r2SCAN+U run on manganese americium oxide Mn2Am2O7 (#227) finished: net moment = 1.64 μB/atom